crystal & case & theory & Hirshfeld spin population of the ammine ligand \\
\hline
gaseous HfF3(NH3) & name: amminetrifluorohafnium & ωB97X-D3(BJ) & 0.05 \\
gaseous NiCl2(NH3)⁻ & doublet, anion of: amminedichloronickel & ωB97X-D3(BJ) & 0.03 \\